DFT results

Within r2SCAN, Sc3 Y1 (Imm2, no. 44) is found to have a plasma frequency of 2.67 eV, a rms Fermi velocity of 2.97 ×10⁵ m/s, a resistivity times mean free path of 21.4 ×10⁻¹⁶ Ω m², a lowest plasma frequency of 2.33 eV, a highest plasma frequency of 3.09 eV and a resistivity times mean free path along best axis of 16.2 ×10⁻¹⁶ Ω m².

Fr1 Li1 Mg1 Po2 (I-4m2, no. 119) was studied in r2SCAN+rVV10, where its energy above hull equals 0.0 meV/atom, its density equals 6.19 g/cm³ and its formation energy with spin-orbit coupling equals -0.960 eV/atom.

As2 Co1 Sc6 (P-62m, no. 189) was studied in r2SCAN, where its electrons per atom (filled shells, Sc 3d) equals 1.9, its band centre from the Fermi level (filled shells, Sc 3d) equals -1.71 eV, its electrons per atom (filled shells, Co 3d) equals 7.9, its band centre from the Fermi level (filled shells, Co 3d) equals -1.94 eV, its electrons per atom (filled shells, As 4s) equals 1.6 and its band centre from the Fermi level (filled shells, As 4s) equals -11.56 eV.

Ni1 Ta1 Zn1 (Pmma, no. 51) was studied in r2SCAN, where its volume equals 14 Å³/atom.

Within r2SCAN+rVV10, C30H32N2 (P-1) is found to have a volume of 9 Å³/atom.

Cu3 S2 Se1 (Cmcm, no. 63) was studied in r2SCAN, where its width of hyperbolic range equals 0.56 eV and its mean interband ε2 from 800 to 2500 nm equals 4.4.

Within r2SCAN+rVV10, NaTlReCl6 (P-31c) is found to have a nearest neighbours (Re–Cl) of 2.36 Å, a nearest neighbours (Na–Cl) of 2.76 Å and a nearest neighbours (Tl–Cl) of 3.12 Å.

CuMgTi(PO4)3 (R3c) was studied in r2SCAN, where its shear modulus equals 65.4 GPa, its Young's modulus equals 169 GPa, its Poisson ratio equals 0.29, its density equals 3.29 g/cm³, its hydrostatic bulk modulus equals 135 GPa and its universal anisotropy index equals 0.06.

Within r2SCAN, Pt4Cu15Au (P4/mmm) is found to have a unscreened plasma energy of free electrons of 6.23 eV, a least unscreened plasma energy over polarisations of 6.06 eV, a plasmonic quality −ε1/ε2 at 633 nm of 0.65, a sunlight absorbed by an opaque piece of 31 %, a daylight through a 10 nm film of 27 % and a width of hyperbolic range of 0.00 eV.

Within r2SCAN+rVV10 shifted to the HSE06 gap, Cs3 Te4 Tl1 (Immm, no. 71) is found to have a refractive index at long wavelengths of 2.57, an electronic permittivity of 6.58, a refractive index at 589 nm of 2.42, a birefringence at long wavelengths of 1.103, a birefringence at 589 nm of 1.324 and an onset of direct absorption at 1 per μm of 0.83 eV.

O18 Ta3 Y7 (P-1, no. 2) was studied in r2SCAN, where its bulk modulus equals 171 GPa.

Within HSE06, C12H11NO3S2 (P2_1, no. 4) is found to have a calculated band gap of 4.0 eV.